compound & space group & case & method & remark & ε$_s$ & experimental value \\
\hline
MgO2 & Pa-3 & +0.5% biaxial strain in the (110) plane & DFT-LDA & - & 6 & - \\
arsenous iodide & R-3 & - & PBE+D3(BJ) & - & 19 & static permittivity 5.4 (D0_5, trigonal, at 375 MHz) \\
K2NiF4-type Ca2SiO4 & I4/mmm & +1% biaxial strain in the (110) plane & DFT (PBEsol) & - & 17 & - \\
ordered Al$_{0.75}$Ga$_{0.25}$P & Cm & +1.2% [010] uniaxial strain & DFT (PBEsol) & - & 11 & - \\
Zn2Cd4SeTe5 & Pmm2 & - & DFT (PBEsol) & doubtful & 13 & - \\
AlGaP2 & P-4m2 & - & DFT (PBE) & - & 12 & - \\
Li$_8$Se$_3$O & Pm-3m & - & DFT (PBE) & - & 27 & - \\
ordered Mg$_{0.2}$Zn$_{0.8}$O & C2/m & (001)-plane biaxial strain: -1.5% & DFT (PBEsol) & - & 22 & - \\
Zn$_2$HfSnO$_6$ & R3 & external pressure of 16 GPa & DFT (PBEsol) & - & 17 & - \\
CaPbTi$_2$O$_6$ & P4mm & - & DFT (PBEsol) & - & 77 & Ca0.50Pb0.50TiO3 (alloy): static permittivity 525 (298 K, approximate, ~80 nm thick polycrystalline film) \\
ordered Hf$_{0.5}$Ti$_{0.5}$O$_2$ & P2$_1$/m & - & DFT (PBEsol) & - & 11 & Hf0.5Ti0.5O2 (Pbcn): static permittivity 33.3 (ceramic, quenched (high) form) \\
Ba$_3$PbF$_8$ & Pm-3m & - & DFT (PBE) & doubtful & 17 & - \\
YAuO2 & P63/mmc & +3% biaxial strain in the (0001) plane & DFT (PBE) & - & 14 & - \\
ordered AlP$_{0.75}$As$_{0.25}$ & I-42m & - & DFT (PBEsol) & - & 11 & - \\
Na5Cl4Br & I4/mmm & - & DFT (PBEsol) & - & 6 & - \\
Al$_6$PN$_5$ & P31m & - & DFT (PBEsol) & - & 11 & - \\
orthorhombic magnesium germanium nitride & - & - & DFT (PBEsol) & - & 9 & - \\
ordered InGa$_{0.5}$Al$_{0.5}$O$_3$ & P-6m2 & (0001)-plane biaxial strain: -3% & DFT (PBE) & - & 12 & - \\
ordered Sn$_{0.5}$Ge$_{0.5}$Si$_2$N$_4$ & Pm & - & DFT (PBE) & - & 10 & - \\
lithium iodide & Fm-3m & - & DFT (PBEsol) & - & 14 & static permittivity 16.85 \\
ordered Mg$_{0.75}$Zn$_{0.25}$O & Pm-3m & - & DFT (PBE) & - & 14 & - \\
MgScS2I & I-4m2 & on the lattice of MgScSe2I & DFT (PBEsol) & - & 16 & - \\
Hf3N4 & I-43d & - & DFT (PBEsol) & - & 14 & Hf3N4 (amorphous): static permittivity 30 (film, grown by atomic layer deposition) \\
Li3PO4 & Pmn21 & on the lattice of Li3VO4 & DFT (PBEsol) & - & 7 & - \\